Computed values

| Crystal | Space group | System | Functional | Remark | Result |
|---|---|---|---|---|---|
| an extra Pd atom in amorphous Ni55W45 | - | relaxed from the largest voids, mean over sites | RPBE on r²SCAN geometries | not checked against measurements; a learned potential made the glass | solution energy (against bulk Pd) 0.10 eV |
| amorphous GeSe2 | - | one N2 molecule, at one cell's lowest site, centred 3.5 Å from the nearest atom of the undisturbed glass, closest contact N to Se 3.53 Å | r²SCAN+rVV10 | not checked against measurements; a learned potential made the glass | solution energy (from the free gas, negative if bound) -0.23 eV; zero-point correction to the solution energy 0.02 eV |
| Ti5Si3 | P63/mcm | K on Ti's site, the lowest of the inequivalent sites | optB86b-vdW on r²SCAN geometries | not checked against measurements | solution energy (against bulk K and bulk Ti) 4.94 eV |
| VN | P6̄m2 | Na substitutional on vanadium (Na_V) | RPBE on r²SCAN geometries | not checked against measurements; a structure wasn't relaxed in its final electronic state | solution energy (against bulk Na and bulk V) 5.14 eV |
| Ni2Al3 | P-3m1 | Ti on Ni's site | optB86b-vdW on r²SCAN geometries | not checked against measurements | solution energy (against bulk Ti and bulk Ni) 2.89 eV |
| Ti₂N | P4₂/mnm | one Br atom captured by the N monovacancy, Br next to 6 Ti, including the vacancy's formation, Br taken from Br2 gas, removed N referred to the pure element | PBEsol on rescaled r²SCAN geometries | not checked against measurements | solution energy (without zero-point energy) 6.26 eV; solution energy (with zero-point energy from r2SCAN) 6.31 eV |
| an extra B atom in amorphous Ni55W45 | - | relaxed from the largest voids, mean over sites | DFT (r2SCAN) | not checked against measurements; a learned potential made the glass | solution energy (against bulk B) -1.26 eV; solution energy at the easiest hop's saddle (against bulk B) 0.11 eV |
| NbB₂ | P6/mmm | Ti interstitial (Tiᵢ) | optB86b-vdW on r²SCAN geometries | not checked against measurements; it pushes an atom of B off its site | solution energy (against bulk Ti) 9.07 eV |
| TaSi2 | P6222 | interstitial Re | RPBE on r²SCAN geometries | not checked against measurements | solution energy (against bulk Re) 3.98 eV |
| NbSi₂ | P6₂22 | Ir substitutional on Nb (Ir_Nb), rich limits set by the pure elements or spontaneous vacancies, ignoring other compounds | DFT (r2SCAN) | not checked against measurements | solution energy (Nb-rich, Ir from bulk Ir) 1.31 eV; solution energy (Si-rich, Ir from bulk Ir) -0.30 eV |
| HfB₂ | P6/mmm | Be substitutional on B (Be_B) | RPBE on r²SCAN geometries | not checked against measurements; may not be converged with the cell's size | solution energy (against bulk Be and bulk B) 0.67 eV |
| GeSe glass | - | one H2 molecule, at one cell's lowest site, centred 3.35 Å from the nearest atom of the undisturbed glass, closest contact H to Se 3.09 Å | rev-vdW-DF2 on r²SCAN+rVV10 geometries | not checked against measurements; a learned potential made the glass | solution energy (from the free gas, negative if bound) -0.14 eV |
| an extra Ni atom in hydrogenated amorphous silicon carbonitride (SiCN:H) with 21% H | - | charge 0, mean over cells' lowest sites | PBEsol on r²SCAN geometries | not checked against measurements; the glass is a bond-switching model; the guest binds to a flaw of the glass in some cells; the glass settled further in some cells | solution energy (against bulk Ni) 0.54 eV; solution energy (against a free Ni atom) -4.92 eV |
| V2N | P-31m | Ag on N's site, the lowest of the inequivalent sites | PBEsol on r²SCAN geometries | not checked against measurements | solution energy (against bulk Ag and N2) 9.08 eV |
| added Fe atom in a-HfO₂ | - | charge +2, Fermi level at mid-gap, mean over cells' lowest sites | HSE06 on r²SCAN geometries | not checked against measurements; a learned potential made the glass; the glass settled further in some cells | solution energy (against a free Fe atom) -4.03 eV |
| added Zn atom in a-Na₂Si₂O₅ | - | charge +1, Fermi level at mid-gap, mean over cells' lowest sites | r²SCAN+rVV10 on r²SCAN geometries | not checked against measurements; a learned potential made the glass | solution energy (against bulk Zn) 0.75 eV; solution energy (against a free Zn atom) -0.93 eV |
| ZrB₂ | P6/mmm | Nb interstitial (Nbᵢ) | RPBE on r²SCAN geometries | not checked against measurements; may not be converged with the cell's size; it pushes an atom of B off its site | solution energy (against bulk Nb) 12.79 eV |
| added Ti atom in a-Si₃N₄ | - | charge +2, Fermi level at mid-gap, mean over cells' lowest sites | DFT (r2SCAN) | not checked against measurements; a learned potential made the glass; the guest binds to a flaw of the glass in some cells; charge or spin leaves the guest in some cells | solution energy (against bulk Ti) 0.25 eV; solution energy (against a free Ti atom) -4.40 eV |
| ZrC | Fm3̄m | W substitutional on Zr (W_Zr) | DFT (r2SCAN) | not checked against measurements | solution energy (against bulk W and bulk Zr) 1.89 eV |
| TaB2 | P6/mmm | Cl trapped at a vacancy of Ta, Cl next to 10 B and 2 Ta, including the vacancy's formation, Cl taken from Cl2 gas, removed Ta referred to the pure element | DFT (r2SCAN) | not checked against measurements; the real crystal is probably full of vacancies, unlike this ideal one | solution energy (without zero-point energy) 6.90 eV; solution energy (with zero-point energy) 6.94 eV |
| interstitial Sc atom in amorphous hydrogenated silicon nitride, a-SiN:H, containing 20 at.% H | - | charge +2, Fermi level at mid-gap, mean over cells' lowest sites | PBEsol on r²SCAN geometries | not checked against measurements; the glass is a bond-switching model; the guest binds to a flaw of the glass in some cells | solution energy (against bulk Sc) 0.04 eV; solution energy (against a free Sc atom) -4.50 eV |
| Ti₂CN | I4₁/amd | Sb substitutional on N (Sb_N), an ordered alloy | PBEsol on r²SCAN geometries | not checked against measurements | solution energy (against bulk Sb and N2) 9.67 eV |
| RhSi | Pnma | Mn on Rh's site | DFT (r2SCAN) | not checked against measurements | solution energy (against bulk Mn and bulk Rh) 1.14 eV |
| ordinary-density a-SiO₂ from a bond-switching model, with one extra Mo atom | - | charge +1, Fermi level at mid-gap, mean over cells' lowest sites | r²SCAN+rVV10 on r²SCAN geometries | not checked against measurements; the glass is a bond-switching model | solution energy (against bulk Mo) 4.13 eV; solution energy (against a free Mo atom) -1.85 eV |
| RhAl | Pm3̄m | Ta substitutional on Al (Ta_Al), rich limits set by the pure elements or spontaneous vacancies, ignoring other compounds | PBEsol on r²SCAN geometries | not checked against measurements; may not be converged with the cell's size | solution energy (Rh-rich, Ta from bulk Ta) -0.30 eV; solution energy (Al-rich, Ta from bulk Ta) 1.64 eV |
| TiAl₃ | I4/mmm | Rh substitutional on Al (Rh_Al), the lowest of the inequivalent sites, rich limits set by the pure elements or spontaneous vacancies, ignoring other compounds | DFT (r2SCAN) | not checked against measurements | solution energy (Ti-rich, Rh from bulk Rh) -0.82 eV; solution energy (Al-rich, Rh from bulk Rh) -0.24 eV |
| added Co atom in a-Sc₂O₃ | - | charge -1, Fermi level at mid-gap, mean over cells' lowest sites | DD-PBE0 on r²SCAN geometries | not checked against measurements; a learned potential made the glass; an electronic state is unsure | solution energy (against a free Co atom) 0.84 eV |
| Nb₂N | P3̄1m | Pd substitutional on N (Pd_N), the lowest of the inequivalent sites | DFT (r2SCAN) | not checked against measurements | solution energy (against bulk Pd and N2) 7.19 eV |
| added Ni atom in a-Si₂N₂O | - | charge +2, Fermi level at mid-gap, mean over cells' lowest sites | r²SCAN+rVV10 on r²SCAN geometries | not checked against measurements; a learned potential made the glass; the guest binds to a flaw of the glass in some cells | solution energy (against bulk Ni) 3.52 eV; solution energy (against a free Ni atom) -1.33 eV |
| ScAl | Pm-3m | Na on Al's site, rich limits set by the pure elements or spontaneous vacancies, ignoring other compounds | optB86b-vdW on r²SCAN geometries | not checked against measurements | solution energy (Sc-rich, Na from bulk Na) 0.86 eV; solution energy (Al-rich, Na from bulk Na) 1.81 eV |
| Ni3Al | Pm-3m | P trapped at a vacancy of Al, P next to 12 Ni, including the vacancy's formation, P taken from PH3 with release of H2, removed Al referred to the pure element | PBEsol on rescaled r²SCAN geometries | not checked against measurements; run without spin, though r2SCAN would give the crystal moments | solution energy (without zero-point energy) 0.15 eV; solution energy (with zero-point energy from r2SCAN) -0.06 eV |
| ZrSi₂ | Cmcm | Ni substitutional on Zr (Ni_Zr), rich limits set by the pure elements or spontaneous vacancies, ignoring other compounds | optB86b-vdW on r²SCAN geometries | not checked against measurements | solution energy (Zr-rich, Ni from bulk Ni) 2.79 eV; solution energy (Si-rich, Ni from bulk Ni) 0.78 eV |